{"formula": "RuMo5Al2", "sg": "P-4m2", "xc": "GGA-PBEsol", "remark": "without LO-TO splitting", "highest zone-center phonon frequency [cm⁻¹]": 364}
{"formula": "cubic CaZrO3", "xc": "PET-MAD-S 1.6 (machine-learned potential)", "remark": "without LO-TO splitting", "highest zone-center phonon frequency [cm⁻¹]": 608}
{"formula": "ordered Mo0.25W0.75", "sg": "Immm", "case": "at the lattice parameters of TaW3", "xc": "EAM (force field)", "remark": "without LO-TO splitting", "highest zone-center phonon frequency [cm⁻¹]": 245}
{"formula": "Mg3BeSeTe3", "sg": "Pmm2", "xc": "GGA-PBEsol", "remark": "without LO-TO splitting", "highest zone-center phonon frequency [cm⁻¹]": 440}
{"formula": "ordered In0.75Al0.25P0.5As0.5", "sg": "Pmm2", "xc": "r²SCAN", "remark": "without LO-TO splitting", "highest zone-center phonon frequency [cm⁻¹]": 386}
{"formula": "HgTaPd", "sg": "P4/nmm", "xc": "GGA-PBEsol", "remark": "without LO-TO splitting", "highest zone-center phonon frequency [cm⁻¹]": 202}
{"formula": "SiSSe", "sg": "Ima2", "xc": "PBEsol+D3", "remark": "doubtful: it relaxed to a cell whose proportions differ from the given one's by over 8%; without LO-TO splitting", "highest zone-center phonon frequency [cm⁻¹]": 576}
{"formula": "LiVTe2", "sg": "P63/mmc", "case": "+2% biaxial strain in the (0001) plane", "xc": "BEEF-vdW", "remark": "doubtful: the result may have an error that comes from the set-up or the analysis; without LO-TO splitting", "highest zone-center phonon frequency [cm⁻¹]": 422}
{"formula": "vacancy-ordered double perovskite Cs2ZrBr6", "sg": "Fm-3m", "case": "on the lattice of Rb2ZrBr6", "xc": "r²SCAN", "remark": "without LO-TO splitting", "highest zone-center phonon frequency [cm⁻¹]": 228}
{"formula": "Mg2LiTlSe4", "sg": "Cm", "xc": "MACE-MPA-0 (machine-learned potential)", "remark": "without LO-TO splitting", "highest zone-center phonon frequency [cm⁻¹]": 355}
{"formula": "In3Al4As7", "sg": "R3m", "xc": "r²SCAN", "remark": "without LO-TO splitting", "highest zone-center phonon frequency [cm⁻¹]": 380}
{"formula": "CdHfSb", "sg": "P4/nmm", "xc": "PET-OMat-S (machine-learned potential)", "remark": "without LO-TO splitting", "highest zone-center phonon frequency [cm⁻¹]": 162}
{"formula": "ordered Mg0.25Cd0.25Zn0.5O", "sg": "I-4m2", "xc": "LDA", "remark": "without LO-TO splitting", "highest zone-center phonon frequency [cm⁻¹]": 552}
{"formula": "PbSiS4", "sg": "I-4", "xc": "GGA-PBEsol", "remark": "without LO-TO splitting", "highest zone-center phonon frequency [cm⁻¹]": 527}
{"formula": "HfNi4Au", "sg": "F-43m", "xc": "MACE-MPA-0 (machine-learned potential)", "remark": "without LO-TO splitting", "highest zone-center phonon frequency [cm⁻¹]": 314}
{"formula": "PdCuGa2", "sg": "Fm-3m", "xc": "PET-OMAD-S (machine-learned potential)", "remark": "without LO-TO splitting", "highest zone-center phonon frequency [cm⁻¹]": 157}
{"formula": "LiIn2SbTe2", "sg": "I-4m2", "xc": "r²SCAN", "remark": "without LO-TO splitting", "highest zone-center phonon frequency [cm⁻¹]": 314}
{"formula": "C2H3HgClN", "sg": "P21/m", "xc": "rVV10", "remark": "without LO-TO splitting", "highest zone-center phonon frequency [cm⁻¹]": 3032}
{"formula": "Te", "sg": "P41", "xc": "rVV10", "remark": "without LO-TO splitting", "highest zone-center phonon frequency [cm⁻¹]": 146, "experiment": "Te (phase not stated): highest zone-centre phonon 142 cm⁻¹ (single crystal, 300 K, transverse mode, E perpendicular to c, infrared reflectivity oscillator fit)"}
{"formula": "LiYCl4", "sg": "C2/m", "case": "+2% strain applied along the [010] axis", "xc": "vdW-DF-cx", "remark": "without LO-TO splitting", "highest zone-center phonon frequency [cm⁻¹]": 326}
{"formula": "Sc2MnNbO7", "sg": "Cm", "xc": "r²SCAN", "remark": "without LO-TO splitting", "highest zone-center phonon frequency [cm⁻¹]": 914}
{"formula": "CaMnSe2O8", "sg": "C2/m", "xc": "CHGNet 0.3.0 (machine-learned potential)", "remark": "without LO-TO splitting", "highest zone-center phonon frequency [cm⁻¹]": 806}
{"formula": "IrPd3Al4", "sg": "P4/mmm", "xc": "GGA-PBEsol", "remark": "without LO-TO splitting", "highest zone-center phonon frequency [cm⁻¹]": 384}
{"formula": "MoNiAl", "sg": "P-6m2", "xc": "SevenNet-0 (machine-learned potential)", "remark": "without LO-TO splitting", "highest zone-center phonon frequency [cm⁻¹]": 326}